{"compound": "GeTa2O6", "space_group": "Pnma", "method": "DFT (r2SCAN)", "calculated bandgap [eV]": 2.53}